Calculated properties

crystal & case & functional & result \\
\hline
aqueous [MoOCl2(H2O)3] & distorted octahedral, singlet & ωB97M-V/SMD//B3LYP-D4 with no outer waters & HOMO energy -7.676 eV; LUMO energy (may be a diffuse state) 0.523 eV; continuum solvation energy -136.9 kJ/mol; dipole moment 9.25 D \\
aqueous [Sn(OH)(H2O)5]³⁺ & octahedral, singlet & ωB97M-V/SMD//B3LYP-D4 with no outer waters & HOMO energy -12.259 eV; LUMO energy (may be a diffuse state) -0.779 eV; continuum solvation energy -2026.6 kJ/mol; dipole moment (about the center of mass) 7.73 D \\
WO3(C2H4NO2)(OH)²⁻ (aq) & distorted octahedral, singlet, ligand bound by 1 amine N and 1 carboxyl O; ligand, in any protonation state: glycinate & ωB97M-V/SMD//B3LYP-D4 with no outer waters & HOMO energy -9.418 eV; LUMO energy (may be a diffuse state) 1.056 eV; continuum solvation energy -913.7 kJ/mol; dipole moment (about the center of mass) 10.36 D \\
MoO2(PO4)(OH)(H2O)²⁻ (aq) & distorted octahedral, singlet, ligand bound by 2 phosphoryl O; ligand, in any protonation state: phosphate & ωB97M-V/SMD//B3LYP-D4 with no outer waters & HOMO energy -9.658 eV; LUMO energy (may be a diffuse state) 0.465 eV; continuum solvation energy -838.7 kJ/mol; dipole moment (about the center of mass) 11.27 D \\